Calculated properties

| crystal | symmetry | theory | volume [Å³ per atom] |
|---|---|---|---|
| ZrTa2AlC4 | P1 | DFT-r2SCAN | 11 |